Simulation summary

1. WSSe, 2D form, ε_biax = -1.6% in plane: GLLB-SC calculated direct band gap 2.574 eV
2. PbSi3C (C2/m), on the lattice of SnSi3C: GGA-PBE ⟨d_NN⟩ 2.096 Å, mean Pb-site bond distance (CN = 4) 2.918 Å
3. ordered Hg0.5Zn0.5S (No. 156): Stillinger-Weber (force field) cell volume per atom 22 A^3/atom
4. ordered Si0.5Ge0.5 (No. 44), (010) biaxial strain, ε = +1%: GGA-PBEsol calculated direct band gap 0.298 eV
5. indium aluminum nitride InAl5N6 (No. 156), (0001) biaxial strain, ε = -0.8%: HSE06@PBE calculated band gap 2.7 eV
6. CdHgAsF (No. 187): LDA N(E) within ~0.2 eV of E_F 0.166 states/eV per atom, mean Fermi speed 6.231 10⁵ m/s
7. Zr2TiNbC2Si2 (No. 25): GGA-PBEsol cell volume per atom 15 A^3/atom
8. cobalt nickel silicide Co3NiSi8 (No. 65), (001) biaxial strain, ε = -0.8%: GFN1-xTB (tight binding) strain energy 1.060 meV/atom, mean biaxial stress (tension positive) -1.774 GPa
9. indium gallium phosphide InGa2P3 (No. 156): HSE calculated band gap 1.9 eV
10. C, 2D form, uniaxially strained in-plane by +0.5%, normal to a shortest lattice vector: MACE-MPA-0 (machine-learned potential) strain energy 0.573 meV/atom, uniaxial stress as force per unit width (positive for tension) 1.415 N/m
11. MnRh3B2C2 (No. 187): SevenNet-l3i5 (machine-learned potential) ΔH_f 0.1 eV atom⁻¹
12. LiNbO3-type MgSnO3, uniaxial [0001] strain of -2%: PET-OMat-S (machine-learned potential) cell volume per atom 11 A^3/atom
13. ordered MoSe0.25S1.75 (No. 8): PBE+D3(BJ) (remark: doubtful) electron effective mass 0.58 mₑ
14. Au2Ge (P63/mmc): GGA-PBEsol N(E) within ~0.2 eV of E_F 0.285 states/eV per atom
15. TiTa (P4/mmm): GGA-PBEsol N(E) within ~0.2 eV of E_F 1.515 states/eV per atom
16. intermetallic FeCoPt (No. 44): revTPSS (remark: doubtful: it includes the strain energy of another functional's geometry) ΔH_f -0.1 eV atom⁻¹